First-principles data

PET-OMat-S (machine-learned potential) run on Sc5InN6 (C2/m) finished: lowest zone-centre optic mode frequency (negative when imaginary) = 121.2 1/cm